First-principles data

[r²SCAN] Ba2O18Ru7 [No. 2], substitutional S impurity at the O site (site 8 of 9), 1 in 18 (remark: doubtful): density of states within about 0.4 eV of the Fermi level = 0.358 states/eV per atom, spin polarisation near the Fermi level = -18.91 %, net spin moment of the cell = 2.345 μB, largest spin moment on one atom = 1.346 μB
[LDA] Ti3Ir2Sn3 [P-62m], W substituting for Ti, 1 in 9 (remark: doubtful: the average over energy may be far from the value at the Fermi level itself, and can even change the other way): density of states within about 0.4 eV of the Fermi level = 0.717 states/eV per atom